Within GGA-PBEsol, Na2CaNI [P4/mmm] (+3% uniaxial strain along [100]) (remark: doubtful: it includes the strain energy of another functional's geometry) is found to have an energy relative to the unstrained cell of 6.060 meV/atom. Within PET-MAD-S 1.6+D3(BJ) (machine-learned potential), ordered In$_{0.6}$Ga$_{0.4}$P$_{0.2}$As$_{0.8}$ [Imm2, #44] (shear strain of +6.75% between the [001] and [010] directions) is found to have an energy relative to the unstrained cell of 14.98 meV/atom and a shear stress of 2.857 GPa. Within GGA-PBE, Co$_2$MoTa [Cmmm, #65] (shear strain of +3.6% between the [001] and [100] directions) is found to have an energy relative to the unstrained cell of 1.348 meV/atom and a shear stress of 0.859 GPa. Within DFT-LDA, hexagonal diamond Si [P6$_3$/mmc, #194] (ε = +1% along [1$\bar{1}$00], all other strain components zero) is found to have an energy relative to the unstrained cell of 1.171 meV/atom and a uniaxial stress, positive in tension of 1.909 GPa. TaScO$_4$ [Pc, #7] ((010) in-plane biaxial strain of -1%) was studied in r²SCAN, where its energy relative to the unstrained cell equals 2.102 meV/atom and its mean in-plane stress, positive in tension equals -2.550 GPa. Within GFN1-xTB (tight binding), ordered InP$_{0.75}$As$_{0.25}$ [Cm, #8] ((010) in-plane biaxial strain of -0.5%) is found to have an energy relative to the unstrained cell of 0.433 meV/atom and a mean in-plane stress, positive in tension of -0.512 GPa. Within MEAM (force field), NiCoFe$_4$ [Amm2, #38] (shear strain of +1.5% between the [010] and [100] directions) is found to have an energy relative to the unstrained cell of 1.077 meV/atom and a shear stress of 1.978 GPa. Within GGA-PBE, ordered GeS$_{0.5}$Te$_{0.5}$ [Pm, #6] ((100) in-plane biaxial strain of +1.6%) (remark: doubtful) is found to have an energy relative to the unstrained cell of 1.815 meV/atom. Nb$_2$PbO$_6$ [R3, #146] (+1.5% biaxial strain in (0001), no Poisson relaxation) was studied in PET-OMAD-S (machine-learned potential), where its energy relative to the unstrained cell equals 3.664 meV/atom and its mean in-plane stress, positive in tension equals 2.766 GPa. ordered Cs$_{0.5}$K$_{0.5}$Br$_{0.5}$I$_{0.5}$ [P4mm, #99] ((100) in-plane biaxial strain of +1%) was studied in GGA-PBEsol, where its energy relative to the unstrained cell equals 0.334 meV/atom and its mean in-plane stress, positive in tension equals 0.131 GPa. Within GGA-PBEsol, ordered In$_{0.8}$Ga$_{0.2}$As$_{0.6}$Sb$_{0.4}$ [Cm, #8] (+1.6% biaxial strain in (010), no Poisson relaxation) is found to have an energy relative to the unstrained cell of 5.451 meV/atom and a mean in-plane stress, positive in tension of 1.831 GPa. Within GGA-PBEsol, InGaAs2 [Aem2] (-0.5% uniaxial strain along [001]) is found to have an energy relative to the unstrained cell of 0.128 meV/atom and a uniaxial stress, positive in tension of -0.254 GPa. Within GGA-PBE, SrPbTi2O6 [P4/mmm] (-1% biaxial strain in the (001) plane) is found to have an energy relative to the unstrained cell of 2.846 meV/atom and a mean in-plane stress, positive in tension of -3.463 GPa. Within GGA-PBEsol, Cd$_5$MgSe$_3$Te$_3$ [P3m1, #156] (ε = +1% along [0001], all other strain components zero) is found to have an energy relative to the unstrained cell of 0.519 meV/atom and a uniaxial stress, positive in tension of 0.715 GPa. Within rVV10, PbSi$_2$CGe$_2$ [P3m1, #156] ((0001) in-plane biaxial strain of -1.6%) (remark: doubtful) is found to have an energy relative to the unstrained cell of 4.567 meV/atom. SnGeSe2 [Pm] (+3.6% shear strain between [001] and [010]) was studied in DFT-LDA, where its energy relative to the unstrained cell equals 1.355 meV/atom and its shear stress equals 0.494 GPa. Within PBE+D3, 2H-GaP (+1.5% biaxial strain in (0001), no Poisson relaxation) is found to have an energy relative to the unstrained cell of 5.866 meV/atom and a mean in-plane stress, positive in tension of 2.896 GPa. Within GGA-PBEsol, Ru$_3$LaAs$_2$ [P6/mmm, #191] ((0001) in-plane biaxial strain of -1.6%) (remark: doubtful) is found to have an energy relative to the unstrained cell of 7.591 meV/atom. Within PET-OMAD-S (machine-learned potential), K2BiSbF12 [Cmmm] (-1.5% uniaxial strain along [100]) is found to have an energy relative to the unstrained cell of 0.231 meV/atom and a uniaxial stress, positive in tension of -0.270 GPa. β-Y$_2$Si$_2$O$_7$ (+0.5% [010] uniaxial strain) was studied in MACE-MPA-0 (machine-learned potential), where its energy relative to the unstrained cell equals 0.104 meV/atom and its uniaxial stress, positive in tension equals 0.497 GPa. Within r²SCAN, InScO$_3$ [R32, #155] (+2% biaxial strain in (0001), no Poisson relaxation) (remark: doubtful) is found to have an energy relative to the unstrained cell of 12.83 meV/atom. Within GGA-PBEsol, TiO$_2$ [P3$_2$21, #154] (+2.4% biaxial strain in (11$\bar{2}$0), no Poisson relaxation) is found to have an energy relative to the unstrained cell of 11.24 meV/atom and a mean in-plane stress, positive in tension of 4.019 GPa. Within GGA-PBEsol, Al$_3$PAsSb [Cm, #8] (+4.5% biaxial strain in (001), no Poisson relaxation) is found to have an energy relative to the unstrained cell of 44.22 meV/atom and a mean in-plane stress, positive in tension of 6.018 GPa. ordered Hf$_{0.25}$Ti$_{0.75}$Si [Pmmm, #47] (+1% biaxial strain in (010), no Poisson relaxation) was studied in GGA-PBEsol (remark: doubtful), where its energy relative to the unstrained cell equals 3.098 meV/atom. A freestanding sheet of Sc$_2$Ge$_2$Se$_5$ (+1% in-plane biaxial strain) was studied in PET-OMAD-S (machine-learned potential), where its energy relative to the unstrained cell equals 1.304 meV/atom and its mean in-plane stress, positive in tension equals 1.419 N/m. Au2AgIn2 [P3m1] (+1.5% biaxial strain in the (0001) plane) was studied in PBE+D3(BJ), where its energy relative to the unstrained cell equals 2.666 meV/atom and its mean in-plane stress, positive in tension equals 1.647 GPa. GeSiN$_2$O [Cm, #8] (-1.5% [010] uniaxial strain) was studied in CHGNet 0.3.0+D3(BJ) (machine-learned potential), where its energy relative to the unstrained cell equals 1.243 meV/atom and its uniaxial stress, positive in tension equals -2.210 GPa. Within GFN1-xTB (tight binding), ordered AlP$_{0.5}$As$_{0.5}$ [R3m, #160] (+1.5% [0001] uniaxial strain) is found to have an energy relative to the unstrained cell of 1.655 meV/atom and a uniaxial stress, positive in tension of 1.644 GPa. Within CHGNet 0.3.0 (machine-learned potential), Cu$_2$Ir [I4/mmm, #139] ((110) in-plane biaxial strain of -1%) is found to have an energy relative to the unstrained cell of 1.248 meV/atom and a mean in-plane stress, positive in tension of -1.579 GPa. Within GGA-PBEsol, ordered Ba$_{0.5}$Sr$_{0.5}$TiO$_3$ [P4/mmm, #123] ((001) in-plane biaxial strain of +3%) is found to have an energy relative to the unstrained cell of 22.46 meV/atom and a mean in-plane stress, positive in tension of 9.563 GPa. Within MACE-MPA-0 (machine-learned potential), ordered In$_{0.5}$Ga$_{0.5}$AlO$_3$ [R3, #146] (-3% biaxial strain in (10$\bar{1}$0), no Poisson relaxation) is found to have an energy relative to the unstrained cell of 27.27 meV/atom and a mean in-plane stress, positive in tension of -15.61 GPa. Within GGA-PBEsol, a freestanding sheet of CuSnO$_2$ (+3% in-plane uniaxial strain perpendicular to the shortest lattice vector) is found to have an energy relative to the unstrained cell of 3.139 meV/atom and a uniaxial stress, positive in tension of 1.198 N/m.